Simulation summary

TiCrH in Amm2, orthorhombic
functional: PBEsol
remark: without LO-TO splitting
ω$_{max}$(Γ): 1798 1/cm

Y$_{2}$ScAlO$_{6}$ in R$\bar{3}$, rhombohedral
functional: MACE-MPA-0 (machine-learned potential)
remark: without LO-TO splitting
ω$_{max}$(Γ): 679 1/cm

TaMoN2 in P-3m1
functional: LDA
remark: without LO-TO splitting
ω$_{max}$(Γ): 622 1/cm

ordered Mg$_{0.5}$Cd$_{0.25}$Zn$_{0.25}$O in P3m1, trigonal
functional: r²SCAN
remark: without LO-TO splitting
ω$_{max}$(Γ): 641 1/cm

ordered ZnS$_{0.4}$Se$_{0.4}$Te$_{0.2}$ in I$\bar{4}$m2, tetragonal
functional: PET-OMat-S (machine-learned potential)
remark: without LO-TO splitting
ω$_{max}$(Γ): 289 1/cm

Ta$_{2}$NbN$_{3}$ in Ima2, orthorhombic
functional: MACE-MPA-0 (machine-learned potential)
remark: without LO-TO splitting
ω$_{max}$(Γ): 554 1/cm

Ni$_{6}$AuCu$_{2}$Sn$_{3}$ in P$\bar{3}$m1, trigonal
functional: MACE-MPA-0 (machine-learned potential)
remark: without LO-TO splitting
ω$_{max}$(Γ): 207 1/cm

ordered In$_{0.4}$Al$_{0.6}$P in Imm2, orthorhombic
functional: PBEsol
remark: without LO-TO splitting
ω$_{max}$(Γ): 437 1/cm

PdNi2 in C2/c
functional: EAM (force field)
remark: without LO-TO splitting
ω$_{max}$(Γ): 268 1/cm

MnCoF4 in Cmmm
functional: PBEsol
remark: not the ground state; without LO-TO splitting
ω$_{max}$(Γ): 464 1/cm

PtNiGeSi in P4mm
functional: PBEsol
remark: without LO-TO splitting
ω$_{max}$(Γ): 301 1/cm

PtAgCu2 in Pmm2
functional: EAM (force field)
remark: without LO-TO splitting
ω$_{max}$(Γ): 231 1/cm

TiVGe$_{2}$ in Imm2, orthorhombic
functional: PET-MAD-S 1.6 (machine-learned potential)
remark: doubtful: it relaxed to a cell whose proportions differ from the given one's by over 8%; without LO-TO splitting
ω$_{max}$(Γ): 329 1/cm

PbGeCSi in R3m, rhombohedral
functional: PET-OMat-S (machine-learned potential)
remark: without LO-TO splitting
ω$_{max}$(Γ): 701 1/cm

Cd$_{3}$Br$_{4}$Cl$_{2}$ in P$\bar{1}$, triclinic
functional: PET-OMat-S+D3(BJ) (machine-learned potential)
remark: without LO-TO splitting
ω$_{max}$(Γ): 203 1/cm

Li$_{4}$Ag$_{2}$InBi in R3m, rhombohedral
functional: PBEsol
remark: without LO-TO splitting
ω$_{max}$(Γ): 331 1/cm